Computed values

Formula, Symmetry, System, Theory, Remark, Work function [eV]
Pd, -, "(001)-oriented slab, ca. 14 Å thick, outermost palladium exchanged for platinum", DFT (PBE), -, 5.7
TaMo2, "Fmmm, no. 69", "(1 1 0) face, 5.3 Å slab", AM05, -, 3.5
TiNiSi2, "Pmn21, no. 31", "(1 0 0) face, 3.8 Å slab", DFT (PBEsol), -, 4.6
NiCu2Al, F-43m, "(110) surface, 4.0 Å film", r2SCAN meta-GGA, -, 4.7
TiTaSi4, "F222, no. 22", "(1 1 0) face, 8.2 Å slab", DFT (PBE), -, 4.3
Pd2GeSi, "Pmc21, no. 26", "(0 1 0) face, 12.3 Å slab", DFT (PBEsol), -, 4.4
Zr2CSn MAX phase, -, "(11-20) face, 8.4 Å slab", DFT (PBE), -, 3.5
Pt3NiSi4, "P21/m, no. 11", "(0 1 0) face, 8.8 Å slab", DFT (PBEsol), -, 5.0
AgO, "P21/c, no. 14", "(0 0 1) face, 8.1 Å slab", PBE+D3(BJ), -, 6.0
ZrPtSi2, "Pmn21, no. 31", "(1 0 0) face, 4.1 Å slab", DFT (PBEsol), -, 4.5
CoNiGeSi, "Pmc21, no. 26", "(0 1 0) face, 11.6 Å slab", DFT-LDA, -, 4.3
NbWS4, "Pm, no. 6", "2D sheet, 2L", r2SCAN meta-GGA, -, 6.1
TaMoN2, "P-3m1, no. 164", "(10-10) face, 5.0 Å slab", DFT (PBE), -, 4.6
SrGe2, "P-3m1, no. 164", "(11-20) face, 6.2 Å slab", RPBE+D3, doubtful: the cell may not be fully relaxed, 3.4
LiIr3, "Imm2, no. 44", "(1 0 0) face, 4.0 Å slab", DFT (PBEsol), -, 4.5
Si3CGe2, "I-4m2, no. 119", "(1 0 0) face, 5.4 Å slab", rev-vdW-DF2, -, 5.2
VSe2, -, "As substituting for Se in a sheet, As doping level: 12.5%", DFT (PBEsol), doubtful, 5.2
LiNiP, "P4/nmm, no. 129", "(1 0 0) face, 3.7 Å slab", DFT (PBE), -, 4.3
Ca2CuO2Br2, I4/mmm, "sheet, 1 layer", r2SCAN+D3(BJ), -, 5.5
Ni2MnGa, "I4/mmm, no. 139", "(1 0 0) face, 3.7 Å slab", DFT (PBE), -, 4.3
HfTiN2, P4/mmm, "(110) surface, 4.4 Å film", DFT (PBE), -, 2.4
WCu5, "P6322, no. 182", "(10-10) face, 7.7 Å slab", SCAN, -, 4.2
rutile-type IrO2, -, "(0 0 1) face, 9.5 Å slab", DFT (PBE), -, 5.0
AlB2-type YB2, -, "(11-20) face, 9.8 Å slab", DFT (PBEsol), -, 3.0